Computed values

formula & symmetry & case & theory & volume [Å^3/atom] \\
\hline
RhK$_{2}$CsO$_{2}$ & I4/mmm & +2% biaxial strain in the (001) plane & PBEsol & 24 \\